{"compound": "C17H19NO2", "space_group": "P-1, #2", "method": "r2SCAN+rVV10", "field gradient Vzz (N) [×10²¹ V/m²]": -8.92, "field gradient's asymmetry (N)": 0.15, "quadrupole coupling size (N) [MHz]": 4.41, "highest NQR line (N) [MHz]": 3.47}
{"compound": "Ga3O3N", "space_group": "R-3m", "method": "r2SCAN", "electron density of states mass [m_e]": 0.24, "effective density of conduction states at 300 K [per cm³]": 3e+18, "distance to the next conduction band [eV]": 2.17, "hole mass [m_e]": 2.6, "hole density of states mass [m_e]": 5.4, "effective density of valence states at 300 K [per cm³]": 3.2e+20}
{"compound": "Sr4HgI8", "space_group": "Cm", "method": "r2SCAN+rVV10", "mean Bader basin volume (Sr) [Å³]": 20.5, "mean Bader basin volume (Hg) [Å³]": 54.0, "mean Bader basin volume (I) [Å³]": 57.0}
{"compound": "Ti6GaGe", "space_group": "P-6m2, #187", "method": "r2SCAN", "permittivity at 633 nm (ε1)": 3.6, "permittivity at 633 nm (ε2)": 23}
{"compound": "Au2InGa3", "space_group": "P-1, #2", "method": "r2SCAN", "states at the Fermi level per eV per atom of its element (Au 5d)": 0.078, "states at the Fermi level per eV per atom of its element (In 5s)": 0.13, "states at the Fermi level per eV per atom of its element (In 5p)": 0.29, "states at the Fermi level per eV per atom of its element (Ga 4s)": 0.091, "states at the Fermi level per eV per atom of its element (Ga 4p)": 0.29}
{"compound": "Y3Sc3In2", "space_group": "Pmmm, #47", "method": "r2SCAN", "elastic constant (C44) [GPa]": 47.5, "elastic constant (C55) [GPa]": 37.2, "elastic constant (C66) [GPa]": 31.3}
{"compound": "C15b PrMgNi4", "method": "r2SCAN", "remark": "4f levels left out", "calculated band gap [eV]": 0.0}
{"compound": "C22H30MgN4O12", "space_group": "P-1, #2", "method": "r2SCAN+rVV10", "electrons per atom (filled shells, N 2p)": 3.8, "band centre from the valence band top (filled shells, N 2p) [eV]": -5.76, "electrons per atom (filled shells, H 1s)": 0.6, "band centre from the valence band top (filled shells, H 1s) [eV]": -5.81, "electrons per atom (filled shells, C 2p)": 2.6, "band centre from the valence band top (filled shells, C 2p) [eV]": -4.98}
{"compound": "CdMnAl4Se8", "space_group": "P-4, #81", "method": "r2SCAN+rVV10", "Curie Weiss temperature [K]": -15}
{"compound": "CsNiPuS3", "space_group": "Cmcm, #63", "method": "r2SCAN+rVV10", "field gradient Vzz (Cs) [×10²¹ V/m²]": 7.44, "field gradient's asymmetry (Cs)": 0.62, "quadrupole coupling size (Cs) [MHz]": 0.617, "highest NQR line (Cs) [MHz]": 0.127, "field gradient Vzz (Ni) [×10²¹ V/m²]": -11.0, "field gradient's asymmetry (Ni)": 0.30}
{"compound": "In2GeS", "space_group": "I-42d, #122", "method": "r2SCAN+rVV10", "band centre from the valence band top (filled shells, Ge 4p) [eV]": -1.89, "electrons per atom (filled shells, S 3p)": 4.6, "band centre from the valence band top (filled shells, S 3p) [eV]": -3.54}
{"compound": "Ca3Mg2In", "space_group": "Cmmm, #65", "method": "r2SCAN", "elastic constant (C11) [GPa]": 63.4, "elastic constant (C12) [GPa]": -1.0, "elastic constant (C13) [GPa]": 26.0, "elastic constant (C22) [GPa]": 63.7, "elastic constant (C23) [GPa]": 26.2, "elastic constant (C33) [GPa]": 40.7}
{"compound": "NpRu2", "space_group": "Fd-3m", "method": "r2SCAN", "permittivity at 633 nm (ε1)": -8.2, "permittivity at 633 nm (ε2)": 38}
{"compound": "CsScNpS5", "space_group": "Cmcm, #63", "method": "r2SCAN+rVV10", "electrons per atom (filled shells, S 3p)": 4.5, "band centre from the valence band top (filled shells, S 3p) [eV]": -2.90}
{"compound": "C4H6N4O", "space_group": "P2_1/c, #14", "method": "r2SCAN+rVV10", "hole mass (at 3° from a) [m_e]": 4.9, "hole mass (along b) [m_e]": 11, "hole mass (at 3° from the normal to the ab plane) [m_e]": 17}
{"compound": "NbCl5", "space_group": "P2_1/c, #14", "method": "r2SCAN+rVV10 shifted to the HSE06 gap", "onset of direct absorption at 1 per μm [eV]": 3.50, "calculated onset above band gap [eV]": 0.06, "onset of direct absorption at 10 per μm [eV]": 3.70, "direct absorption at 589 nm [per μm]": 0.00, "efficiency of an ideal solar cell 0.5 μm thick by direct absorption [%]": 1.3}
{"compound": "CaY5Bi6", "space_group": "C2/m", "method": "r2SCAN+rVV10", "resistivity times mean free path along worst axis [×10⁻¹⁶ Ω m²]": 45.4}
{"compound": "MnVI6", "space_group": "C2/m, #12", "method": "r2SCAN+U+rVV10", "volume [Å³ per atom]": 35}
{"compound": "Ca2MgZn3In4", "space_group": "P-4m2, #115", "method": "r2SCAN", "colour CIELAB (L*)": 81, "colour CIELAB (a*)": 1, "colour CIELAB (b*)": -1, "colour CIELAB (C*)": 1}
{"compound": "Ba3Mn2S7", "space_group": "I4/mmm, #139", "method": "r2SCAN", "calculated band gap [eV]": 0.0}
{"compound": "MnP3O9", "space_group": "P2_12_12_1, #19", "method": "r2SCAN+U", "mean Bader basin volume (Mn) [Å³]": 7.9, "mean Bader basin volume (P) [Å³]": 2.8, "mean Bader basin volume (O) [Å³]": 15.2}
{"compound": "serpentine Co3Si2O5(OH)4", "space_group": "P31m, #157", "method": "r2SCAN+U+rVV10", "nearest neighbours (H–O) [Å]": 0.96, "nearest neighbours (Si–O) [Å]": 1.59, "nearest neighbours (Co–O) [Å]": 2.03}
{"compound": "YMg11Pd", "space_group": "C2/m", "method": "r2SCAN", "mean Bader basin volume (Y) [Å³]": 22.3, "mean Bader basin volume (Mg) [Å³]": 14.1, "mean Bader basin volume (Pd) [Å³]": 71.7}
{"compound": "La6SbAs5", "space_group": "C2/m, #12", "method": "r2SCAN+rVV10", "sunlight absorbed by an opaque piece [%]": 64, "daylight through a 10 nm film [%]": 46, "width of hyperbolic range [eV]": 0.00, "mean interband ε2 from 800 to 2500 nm": 9.7}